DFT results

At the r2SCAN level, DyYTi4Co4 in Cmmm shows a density of states within about 0.4 eV of the Fermi level of 0.946 states/eV per atom, a spin polarisation near the Fermi level of 13.74 % and a largest spin moment on one atom of 1.444 μB.
At the r2SCAN level, CdZrZn in P4/nmm shows a density of states within about 0.4 eV of the Fermi level of 0.496 states/eV per atom and a highest zone-centre vibration of the computed cell of 203.9 cm⁻¹.
At the r²SCAN+SOC level, HfTi2Pt9 in P-3m1 shows a density of states within about 0.4 eV of the Fermi level of 0.540 states/eV per atom and an energy of mixing from TiPt3 and HfPt3 in the Pm-3m structure of 7.956 meV/atom.
According to optB88-vdW, Y3As2Se in C2/m, no. 12 has a density of states within about 0.4 eV of the Fermi level of 0.295 states/eV per atom.
At the HSE06 level, Al2ZnLaSi in Fmm2, no. 42 shows a density of states within about 0.4 eV of the Fermi level of 0.390 states/eV per atom.
At the r2SCAN level, Mo6As5P in P-62m, no. 189 shows a density of states within about 0.4 eV of the Fermi level of 0.435 states/eV per atom, a highest zone-centre vibration of the computed cell of 362.4 cm⁻¹ and an energy of mixing from MoP and MoAs in the P-6m2 structure of 6.193 meV/atom.
According to r²SCAN+SOC, Sn4Pt3 in C2/m, no. 12 has a density of states within about 0.4 eV of the Fermi level of 0.324 states/eV per atom.
According to GFN1-xTB (tight binding), SnGe13 in I-4m2, no. 119 has a density of states within about 0.4 eV of the Fermi level of 0.082 states/eV per atom.
At the r²SCAN+D3(BJ) level, MoWTi2S2Se6 in Pmm2, no. 25 shows a density of states within about 0.4 eV of the Fermi level of 0.484 states/eV per atom.
According to LDA, Zn2Ni2La4BC in I4/mmm, no. 139 has a density of states within about 0.4 eV of the Fermi level of 0.745 states/eV per atom.
At the rev-vdW-DF2 level, SnHgS2 in P4/mmm, no. 123 shows a density of states within about 0.4 eV of the Fermi level of 0.236 states/eV per atom.
At the HSE06 level, PdTa2Sb3 in P-4m2, no. 115 shows a density of states within about 0.4 eV of the Fermi level of 0.480 states/eV per atom.
At the PBEsol level, In3BiTe2 in C2/m shows a density of states within about 0.4 eV of the Fermi level of 0.377 states/eV per atom and a highest zone-centre vibration of the computed cell of 119.1 cm⁻¹.
At the r²SCAN+rVV10+SOC level, Mo3HfSe2Te6 in P3m1, no. 156 shows a density of states within about 0.4 eV of the Fermi level of 0.213 states/eV per atom.
At the HSE06 level, Pt3Pd3La4Ca2 in I4/mmm, no. 139 shows a density of states within about 0.4 eV of the Fermi level of 0.463 states/eV per atom and an energy of mixing from CaLa2Pd3 and CaLa2Pt3 in the P4/mmm structure of -12.49 meV/atom.
At the MS-PBEl level, beta-niobium hemicarbide in P-31m, no. 162 shows a density of states within about 0.4 eV of the Fermi level of 0.468 states/eV per atom.
At the rev-vdW-DF2 level, Au2ScZr in P4mm, no. 99 shows a density of states within about 0.4 eV of the Fermi level of 0.930 states/eV per atom.
According to LDA, CuNiP2 in P-3m1, no. 164 has a density of states within about 0.4 eV of the Fermi level of 0.354 states/eV per atom.
According to PBEsol, AgBiS in Pnma (on the lattice of AgSbS) has a density of states within about 0.4 eV of the Fermi level of 0.135 states/eV per atom.
According to r2SCAN, In3HfN4 in Pm-3m, no. 221 has a density of states within about 0.4 eV of the Fermi level of 0.255 states/eV per atom, a shear modulus (Hill average) of 71.10 GPa, a Young's modulus (Hill average) of 189.4 GPa, a highest zone-centre vibration of the computed cell of 483.9 cm⁻¹, an energy of mixing from HfN and InN in the Fm-3m structure of 155.8 meV/atom and a Poisson's ratio (Hill average) of 0.332.
According to LDA, NbTa5N6 in P-62m, no. 189 has a density of states within about 0.4 eV of the Fermi level of 0.190 states/eV per atom.
At the r2SCAN level, MoVSi2Ge2 in Cm, no. 8 shows a density of states within about 0.4 eV of the Fermi level of 0.338 states/eV per atom, a highest zone-centre vibration of the computed cell of 355.3 cm⁻¹ and an energy of mixing from VMoSi4 and VMoGe4 in the C2/m structure of 31.39 meV/atom.
According to r²SCAN+SOC, Y4Rh4Pb3Si in I4mm has a density of states within about 0.4 eV of the Fermi level of 0.668 states/eV per atom and an energy of mixing from YRhSi and YRhPb in the P4/nmm structure of 38.69 meV/atom.
At the TM level, Cu2MgBa in C2/m, no. 12 shows a density of states within about 0.4 eV of the Fermi level of 0.546 states/eV per atom.
At the r2SCAN level, AlIn4N3Sb2 in Cm, no. 8 shows a density of states within about 0.4 eV of the Fermi level of 0.200 states/eV per atom.
According to LAK, fluorite-type nickel disilicide has a density of states within about 0.4 eV of the Fermi level of 0.264 states/eV per atom.
At the r²SCAN+SOC level, LuGeS in P4/nmm, no. 129 shows a density of states within about 0.4 eV of the Fermi level of 0.267 states/eV per atom.
According to HSE06, Sn2GeC9 in P3m1, no. 156 has a density of states within about 0.4 eV of the Fermi level of 0.127 states/eV per atom.
At the LAK level, Zr4C3P in Pm-3m, no. 221 shows a density of states within about 0.4 eV of the Fermi level of 0.205 states/eV per atom.
According to LDA, Fe4MnSc in F-43m, no. 216 has a density of states within about 0.4 eV of the Fermi level of 1.251 states/eV per atom, a spin polarisation near the Fermi level of 14.93 % and a largest spin moment on one atom of 3.312 μB.
According to MS1, AgCu3Ti2 in P-6m2, no. 187 has a density of states within about 0.4 eV of the Fermi level of 0.678 states/eV per atom and an energy of mixing from TiCu2 and TiAg2 in the P6/mmm structure of 31.85 meV/atom.
At the HSEsol level, FeLaC in P4/nmm, no. 129 shows a density of states within about 0.4 eV of the Fermi level of 0.591 states/eV per atom.